Calculated properties

With r2SCAN+D3(BJ), we obtain for AuAsTe [Cm, #8] an energy of formation of 0.00 eV/atom.
Calculations on La₄Se₃O [Pm3̄m, #221] with r²SCAN yield an energy of formation of -2.23 eV/atom.
With LDA, we obtain for InCu [P6₃/mmc, #194] an energy of formation of 0.01 eV/atom.
Calculations on Mn2FeSn3 [Cmmm] with PBEsol yield an energy of formation of -0.06 eV/atom.
With r²SCAN, we obtain for FrKBr₂ [R3̄m, #166] an energy of formation of -2.04 eV/atom.
Calculations on Au2HgTe2 [Pmmn] with SG4 yield an energy of formation of 0.01 eV/atom.
With rVV10, we obtain for NbCdI₄ [C2/m, #12] an energy of formation of -0.68 eV/atom.
With RPA@r2SCAN, we obtain for MgZnS₂ [R3m, #160] an energy of formation of -1.43 eV/atom.
With RPA@r2SCAN, we obtain for Si₃GeN₄ [Pm, #6] an energy of formation of -0.68 eV/atom.
With PET-OMAD-S (machine-learned potential), we obtain for In6GaAlAs8 [R3m] an energy of formation of -0.22 eV/atom.
With LDA, we obtain for AlTe [C2/m] (remark: doubtful: it includes the strain energy of another functional's geometry) an energy of formation of -0.32 eV/atom.
With r²SCAN, we obtain for Al4NP2Bi [P-4m2] an energy of formation of -0.44 eV/atom.
With LDA, we obtain for Cu₃C [P6₃22, #182] an energy of formation of 0.61 eV/atom.
With WC, we obtain for MgPt₃Ag₂ [P3̄m1, #164] (remark: doubtful: it includes the strain energy of another functional's geometry) an energy of formation of -0.20 eV/atom.
With r2SCAN+rVV10, we obtain for GaAl₃N₃As [P3m1, #156] an energy of formation of -1.04 eV/atom.
Calculations on RbNaLiSb [R3m, #160] with PBEsol yield an energy of formation of -0.44 eV/atom.